{"formula": "KMn(CN)3", "sg": "P21/c", "xc": "r²SCAN", "stiffness matrix element C46 [GPa]": 3.3}
{"formula": "TlBa2(OH)7", "sg": "C2/c", "xc": "r²SCAN", "stiffness matrix element C44 [GPa]": 12.9, "stiffness matrix element C55 [GPa]": 25.2, "stiffness matrix element C66 [GPa]": 17.2, "stiffness matrix element C15 [GPa]": 1.7, "stiffness matrix element C25 [GPa]": -6.4, "stiffness matrix element C35 [GPa]": 4.4}
{"formula": "C3H9Cl4SSb", "sg": "C2/c", "xc": "r²SCAN+rVV10", "stiffness matrix element C46 [GPa]": -0.9}
{"formula": "CrRh5", "sg": "Cmmm", "xc": "r²SCAN", "stiffness matrix element C44 [GPa]": 187, "stiffness matrix element C55 [GPa]": 196, "stiffness matrix element C66 [GPa]": 184}
{"formula": "HfCoIr", "sg": "Imma", "xc": "r²SCAN", "stiffness matrix element C44 [GPa]": 86.2, "stiffness matrix element C55 [GPa]": 135, "stiffness matrix element C66 [GPa]": 71.4}
{"formula": "YTiGe", "sg": "P4/nmm", "xc": "r²SCAN", "stiffness matrix element C11 [GPa]": 150, "stiffness matrix element C12 [GPa]": 81.0, "stiffness matrix element C13 [GPa]": 46.6, "stiffness matrix element C33 [GPa]": 176, "stiffness matrix element C44 [GPa]": 61.5, "stiffness matrix element C66 [GPa]": 95.5}
{"formula": "C8H10O8P2U", "sg": "P21/c", "xc": "r²SCAN+rVV10", "stiffness matrix element C46 [GPa]": 1.9}
{"formula": "Mg6TiO8", "sg": "Fm-3m", "xc": "r²SCAN", "stiffness matrix element C11 [GPa]": 262, "stiffness matrix element C12 [GPa]": 91.0, "stiffness matrix element C44 [GPa]": 128}
{"formula": "molybdenum dibromide dioxide (MoO2Br2)", "sg": "Cc", "xc": "r²SCAN+rVV10", "stiffness matrix element C46 [GPa]": -3.1}
{"formula": "ZnSnSbP", "sg": "I212121", "xc": "r²SCAN+rVV10", "stiffness matrix element C44 [GPa]": 41.5, "stiffness matrix element C55 [GPa]": 40.6, "stiffness matrix element C66 [GPa]": 45.5}
{"formula": "Dion–Jacobson rubidium calcium niobate", "xc": "r²SCAN", "stiffness matrix element C11 [GPa]": 291, "stiffness matrix element C12 [GPa]": 36.0, "stiffness matrix element C13 [GPa]": 46.7, "stiffness matrix element C33 [GPa]": 122, "stiffness matrix element C44 [GPa]": 6.5, "stiffness matrix element C66 [GPa]": 65.1}
{"formula": "TiSbTe", "sg": "Immm", "xc": "r²SCAN", "stiffness matrix element C11 [GPa]": 132, "stiffness matrix element C12 [GPa]": 24.1, "stiffness matrix element C13 [GPa]": 66.9, "stiffness matrix element C22 [GPa]": 204, "stiffness matrix element C23 [GPa]": 27.6, "stiffness matrix element C33 [GPa]": 131}
{"formula": "Co3Al", "sg": "Cmcm", "xc": "r²SCAN", "stiffness matrix element C11 [GPa]": 257, "stiffness matrix element C12 [GPa]": 133, "stiffness matrix element C13 [GPa]": 142, "stiffness matrix element C22 [GPa]": 343, "stiffness matrix element C23 [GPa]": 46.0, "stiffness matrix element C33 [GPa]": 358}
{"formula": "CaC2-type barium peroxide", "xc": "r²SCAN", "stiffness matrix element C11 [GPa]": 138, "stiffness matrix element C12 [GPa]": 69.5, "stiffness matrix element C13 [GPa]": 35.6, "stiffness matrix element C33 [GPa]": 142, "stiffness matrix element C44 [GPa]": 31.1, "stiffness matrix element C66 [GPa]": 51.9}
{"formula": "Y2NiRhAl4", "sg": "Amm2", "xc": "r²SCAN", "stiffness matrix element C11 [GPa]": 164, "stiffness matrix element C12 [GPa]": 87.9, "stiffness matrix element C13 [GPa]": 57.9, "stiffness matrix element C22 [GPa]": 181, "stiffness matrix element C23 [GPa]": 68.4, "stiffness matrix element C33 [GPa]": 122}
{"formula": "TiNbGa2", "sg": "P4/mmm", "xc": "r²SCAN", "stiffness matrix element C11 [GPa]": 181, "stiffness matrix element C12 [GPa]": 129, "stiffness matrix element C13 [GPa]": 120, "stiffness matrix element C33 [GPa]": 199, "stiffness matrix element C44 [GPa]": 115, "stiffness matrix element C66 [GPa]": 104}
{"formula": "C12H26Br2N2O2", "sg": "P-1", "xc": "r²SCAN+rVV10", "stiffness matrix element C24 [GPa]": -2.6, "stiffness matrix element C25 [GPa]": 2.8, "stiffness matrix element C26 [GPa]": -1.7, "stiffness matrix element C34 [GPa]": -2.7, "stiffness matrix element C35 [GPa]": 3.5, "stiffness matrix element C36 [GPa]": -3.7}
{"formula": "KAgS", "sg": "Pnma", "xc": "r²SCAN+rVV10", "stiffness matrix element C11 [GPa]": 20.0, "stiffness matrix element C12 [GPa]": 13.6, "stiffness matrix element C13 [GPa]": 12.4, "stiffness matrix element C22 [GPa]": 48.8, "stiffness matrix element C23 [GPa]": 15.8, "stiffness matrix element C33 [GPa]": 15.7}
{"formula": "Sm2NiMnO6", "sg": "P21/c", "xc": "r²SCAN+U", "stiffness matrix element C46 [GPa]": 0.5}
{"formula": "CoCr2SeS3", "sg": "Imm2", "xc": "r²SCAN", "stiffness matrix element C44 [GPa]": 51.3, "stiffness matrix element C55 [GPa]": 53.0, "stiffness matrix element C66 [GPa]": 34.4}
{"formula": "C7H13EuN2O12", "sg": "P-1", "xc": "r²SCAN+rVV10", "stiffness matrix element C11 [GPa]": 68.1, "stiffness matrix element C12 [GPa]": 25.7, "stiffness matrix element C13 [GPa]": 12.4, "stiffness matrix element C22 [GPa]": 92.8, "stiffness matrix element C23 [GPa]": 22.9, "stiffness matrix element C33 [GPa]": 52.6}
{"formula": "ErPdP", "sg": "Pnma", "xc": "r²SCAN", "stiffness matrix element C44 [GPa]": 74.7, "stiffness matrix element C55 [GPa]": 63.9, "stiffness matrix element C66 [GPa]": 83.7}
{"formula": "Sc4Rh2Cu", "sg": "R-3m", "xc": "r²SCAN", "stiffness matrix element C11 [GPa]": 151, "stiffness matrix element C12 [GPa]": 84.7, "stiffness matrix element C13 [GPa]": 86.1, "stiffness matrix element C33 [GPa]": 140, "stiffness matrix element C44 [GPa]": 47.9, "stiffness matrix element C14 [GPa]": 14.5}
{"formula": "Ba2Cu2P2Te2O13", "sg": "C2/c", "xc": "r²SCAN", "stiffness matrix element C44 [GPa]": 16.1, "stiffness matrix element C55 [GPa]": 57.8, "stiffness matrix element C66 [GPa]": 17.2, "stiffness matrix element C15 [GPa]": -4.5, "stiffness matrix element C25 [GPa]": -5.5, "stiffness matrix element C35 [GPa]": -16.0}